We ran DFT (r2SCAN) on Si-terminated fluorite CoSi2(111) with an ordered adlayer of one O atom per primitive surface cell (cleaved so that the top layer lies 0.77 Å above the next layer, (Co), 1×1 cell) (remark: the layer's order was imposed) and found that its mean interatomic distance of bonded Co–O pairs linking added atoms and substrate is 2.00 Å and its mean interatomic distance of bonded Si–O pairs linking added atoms and substrate is 1.59 Å.